| Compound | Space group | Case | Functional | Remark | Result |
|---|---|---|---|---|---|
| Cu7Ag3 | R-3m | manganese substituting for copper (Mn_Cu) (site 1 of 4), 14.3% Mn doping | r2SCAN | - | near-Fermi-level density of states (DOS, window half-width ≈ 0.4 eV) 0.336 states/eV per atom; spin polarisation near the Fermi level -16.14 %; net μ_spin per cell 3.964 μB; maximum local spin moment 3.825 μB |
| In4AuPdSr2 | Amm2 | (010)-oriented surface, 11.4 Å thick film | BEEF-vdW | doubtful | near-Fermi-level density of states (DOS, window half-width ≈ 0.2 eV) 0.575 states/eV per atom |
| AlTi4C3 | P6_3/mmc | - | vdW-DF3-opt1 | - | near-Fermi-level density of states (DOS, window half-width ≈ 0.4 eV) 0.292 states/eV per atom |
| GaTi6Si | P-6m2 | - | r2SCAN | - | near-Fermi-level density of states (DOS, window half-width ≈ 0.4 eV) 0.862 states/eV per atom |
| TaRh2Al | I4/mmm | (100) surface, 8.1 Å film | mBEEF | - | near-Fermi-level density of states (DOS, window half-width ≈ 0.2 eV) 0.652 states/eV per atom |
| TlTaF6 | R-3 | Pb substituting for Tl, 1 in 4 | PBEsol | - | theoretical max. energy gap near E_F 4.395 eV; theoretical highest occupied to lowest unoccupied eigenvalue gap 0.000 eV |
| Mo2VNb3Si4 | Amm2 | - | HSE06 | - | theoretical bandgap energy 0.00 eV |
| BSe | Fmm2 | sheet, 1 layer | G0W0+BSE | - | ground-state direct-exciton binding energy 0.833 eV |